crystal  system  theory  remark  Bader charge on the attacked Sn atom [e]  leaving O Bader charge [e]  Bader charge q of the Br from the incoming molecule [e]  Bader charge of the transferred hydrogen [e]
SnO2 glass  reaction Sn-O + HBr → Sn-Br + H-O of one molecule with one Sn-O bond, with the unreacted molecule adjacent to a single typical 2.05 Å bond, target Sn 6-fold coordinated by O, leaving O 3-fold by Sn at 102° and 130° to the bond  r²SCAN+rVV10  a learned potential made the glass; other bonds change too  2.52  -1.29  -0.04  0.14